Computed values

compound	case	functional	unrelaxed formation energy [eV]	change of net moment [μB]
cubic In2Ge2O7	neutral V_O, 48f site at (0.42, 0.12, 0.12), O-rich conditions	r²SCAN	5.00	0.0